Computed values

At the GGA-PBEsol level, Sn2Mg2SeTe3 (R-3m) shows a mean atomic volume of 27.2 Å³/atom. According to GGA-PBEsol, BaMgAg2Al (C2) has a near-Fermi-level density of states (DOS, window half-width ≈ 0.4 eV) of 0.587 states/eV per atom and a total energy with respect to the I-4m2-ordered phase of -0.148 meV/atom.